| formula | functional | height of Ge relative to the top atomic plane of the clean surface [angstrom] | off-site relaxation distance of germanium [angstrom] | distance from the germanium atom to its nearest nickel neighbor [angstrom] | AIM atomic charge q_Ge [e] | change in the slab's magnetic moment [μB] | greatest distance moved by a host atom [angstrom] |
|---|---|---|---|---|---|---|---|
| Ge in place of one Ni atom in the top plane of the ferromagnetic Ni(100) surface | rev-vdW-DF2 | 0.16 | 0.16 | 2.46 | 0.15 | -2.1 | 0.02 |